With OFR2, we obtain for the (010) surface of Sr6Zn5Al (Cmmm) (16.2 Å film) an average DOS within approximately ±0.2 eV of the Fermi level of 0.840 states/eV per atom.
Calculations on Ti substituting for V (site 2 of 2) in V3Mo8 (C2/m) (1 in 9) with GGA-PBEsol yield an energy of substitution of -0.17 eV.
With DFT-LDA, we obtain for tetragonal HfMg2Pb (P4/mmm) a theoretical band-gap energy of 0.00 eV.
Calculations on the orthorhombic CoGeNi (100) surface (Pmc2_1) (film 9.4 angstroms in thickness) with r2SCAN+rVV10 yield a net magnetization of 0.51 μB/atom.
With r2SCAN+D3(BJ), we obtain for the neutral V(Se) defect (next to 3 Hg) in rhombohedral HgSe2Sn (R3m) (28-atom supercell) an average outward displacement of the defect's nearest neighbors of 0.956 angstrom and a maximum host-atom displacement of 1.018 angstrom.
With HISS, we obtain for the tetragonal Cu2MnS4Si (100) surface (I-42m) (film 13.2 angstroms in thickness) an ionization potential (IP) of 7.32 eV.
Calculations on the (10-10) surface of Y3As2Bi (P-3m1) (10.7 Å film) with GGA-PBEsol yield a γ_surf of 1.63 J m⁻².
With BEEF-vdW, we obtain for orthorhombic Ge3La2Pt2Si (Amm2) an average DOS within approximately ±0.4 eV of the Fermi level of 0.413 states/eV per atom.
Calculations on the Bi(Sb) defect (4-fold site) in tetragonal GeLa2Ni4Sb3 (P-4m2) (substituted fraction x = 1/12) with DFT-LDA (remark: doubtful: it includes the strain energy of another functional's geometry) yield an energy of substitution of 0.91 eV.
Calculations on hexagonal AsClSe (P6_3mc) with rVV10 yield a volume per atom of 24.7 Å3/atom.
With MACE-MPA-0 (machine-learned potential), we obtain for the hexagonal AsCa2Cu2Sb (11-20) surface (P-6m2) (film 8.6 angstroms in thickness) a γ_surf of 0.86 J m⁻².
With WC, we obtain for the Hg(Cu) defect in orthorhombic CaCu2O4 (Pmna) (substituted fraction x = 1/8) (remark: doubtful: it includes the strain energy of another functional's geometry) an energy of substitution of 1.36 eV.
With r2SCAN meta-GGA, we obtain for the monoclinic Ge4Ta3Zr2 (010) surface (P2_1/c) (film 6.9 angstroms in thickness) a γ_surf of 2.26 J m⁻².
Calculations on the orthorhombic CoFe4 (010) surface (Fmmm) (film 7.9 angstroms in thickness) with HSE06 hybrid DFT yield a net magnetization of 2.70 μB/atom.
Calculations on monoclinic Ag2Au6Zn3 (C2/m) with HISS yield a theoretical band-gap energy of 0.00 eV.
With GGA-PBEsol, we obtain for the neutral V(Pt) defect (next to 1 Nb and 11 Pt) in monoclinic NbPt7 (C2/m) (32-atom supercell) an average DOS within approximately ±0.4 eV of the Fermi level of 0.866 states/eV per atom.
Calculations on the Mg(Ag) defect (10-fold site) in orthorhombic Ag3Ba5 (Fmmm) (substituted fraction x = 1/12) with GGA-PBEsol yield an energy of substitution of 0.23 eV.
With DFT-LDA, we obtain for the tetragonal HfMoNb2 (110) surface (P4/mmm) (film 4.6 angstroms in thickness) an average DOS within approximately ±0.2 eV of the Fermi level of 1.449 states/eV per atom.
With r2SCAN+D3(BJ), we obtain for trigonal PdSi2Y3Zn3 (P31m) an average DOS within approximately ±0.4 eV of the Fermi level of 0.392 states/eV per atom.
With GGA-PBEsol, we obtain for monoclinic AsAuCuK4P (Cm) a polycrystalline P-wave velocity of 3.175 km/s, an isotropic aggregate V_S of 1.724 km/s and a Debye temperature from elastic constants of 191.0 K.
Calculations on the neutral V(As) defect (site 1 of 2) in monoclinic As4In5Sb (Cm) (30-atom supercell, referenced to the pure elements) with r2SCAN meta-GGA yield a defect formation enthalpy ΔH_f of 2.84 eV.
Calculations on the monoclinic Co2Ge4Hf3 (010) surface (C2/m) (film 6.0 angstroms in thickness) with HSEsol (remark: doubtful: it includes the strain energy of another functional's geometry) yield a γ_surf of 1.56 J m⁻².
With r2SCAN+rVV10, we obtain for the Cr(W) defect in epsilon-Fe2N-type CW2 (substituted fraction x = 1/18) an energy of substitution of 0.22 eV.
With r2SCAN+rVV10, we obtain for the Ge(Si) defect (next to 4 Mn and 1 Si) in tetragonal FeMnSi4 (P4/mmm) (substituted fraction x = 1/36) (remark: doubtful: it includes the strain energy of another functional's geometry) an energy of substitution of 0.52 eV.
With r2SCAN meta-GGA, we obtain for the Y(La) defect in orthorhombic LaNiO4Sr (Cmcm) (substituted fraction x = 1/4) a lattice parameter along the a axis of 5.362 angstrom, a length of lattice vector b of 12.35 angstrom, a cell parameter along the c axis of 5.376 angstrom, a mean dopant-site bond length (CN = 9) of 2.537 angstrom and a ΔV_atom/V_atom of -1.026 %.
Calculations on the neutral Ge(Ni) defect (13-fold site) in hexagonal GeNi2 (P-62m) (in the germanium-rich limit, using a cell of 27 atoms) with DFT-LDA (remark: doubtful: it includes the strain energy of another functional's geometry) yield a defect formation enthalpy ΔH_f of 0.46 eV.
With r2SCAN+SOC, we obtain for the Ta(Ti) defect in InNTi2 MAX phase (substituted fraction x = 1/16) an average DOS within approximately ±0.4 eV of the Fermi level of 0.496 states/eV per atom.
Calculations on the Pd(Au) defect in orthorhombic AuBa2Sn3 (Fmmm) (substituted fraction x = 1/4) with r2SCAN+SOC (remark: doubtful: it includes the strain energy of another functional's geometry) yield an energy of substitution of -0.02 eV.
Calculations on the Ni(Rh) defect (site 1 of 2) in tetragonal Al4CoRh2 (P4/mmm) (substituted fraction x = 1/8) with GGA-PBEsol yield an energy of substitution of 0.81 eV.
Calculations on rhombohedral MgO6Ti2Zn (R3) with HSE06 hybrid DFT yield a theoretical band-gap energy of 5.01 eV.
With EV93, we obtain for monoclinic Hf2MoO6 (C2/m) a theoretical widest gap in the density of states around E_F of 1.322 eV.
With HSE06 hybrid DFT, we obtain for the (100) surface of Mn2Pt5Zn (Pbam) (13.6 Å film) a work function of 4.49 eV.